Computed values

monoclinic Sr2AlInSn3 (C2/m), 2:2 superlattice
functional: DFT-r2SCAN
DOS within ~0.4 eV of EF: 0.371 states/eV per atom

Hf2Zr2MnFe3 (P4mm), 2 + 2 superlattice
functional: HISS
remark: doubtful: the cell isn't fully relaxed
net spin moment: 0.17 μB per atom

MgCu2SnSe4 (P-42m)
functional: MACE-MPA-0 (machine-learned potential)
average volume per atom: 24.7 A^3/atom

hexagonal BaCaSi4 (P6/mmm), 1:1 superlattice
functional: DFT-HSE06
average volume per atom: 22.4 A^3/atom

CsRbMg2Sb2 (P4mm)
functional: r2SCAN+rVV10
ΔEf: -0.73 eV atom⁻¹

monoclinic Ga2PSb (Cm)
functional: AM05
ΔEf: -0.19 eV atom⁻¹

orthorhombic Mo2RhNi (Pmmn)
functional: OFR2
DOS within ~0.4 eV of EF: 0.732 states/eV per atom

1T-HfSe2 (P-3m1)
functional: HSE06+D3(BJ)
theoretical band gap: 1.06 eV
measured: band gap 1.13 eV

Pt6AgAu (P4/mmm), 2 + 2 superlattice
functional: DFT-r2SCAN
DOS within ~0.4 eV of EF: 0.895 states/eV per atom

cubic Nb6AlSb (Pm-3), 1:1 superlattice
functional: PBEsol+DMFT
largest long-lived d-shell local moment in the paramagnetic state: 0.172 μ_B
largest instantaneous d-electron local moment: 1.742 μ_B
effective mass enhancement: 1.128

hexagonal CrMoAs4 (P-6m2), 1:1 superlattice
functional: DFT-PBEsol
Debye temperature from elastic constants: 333.7 K

cubic TaCoNiAl (F-43m), 1:1 superlattice
functional: v2-sregTM
DOS within ~0.4 eV of EF: 0.884 states/eV per atom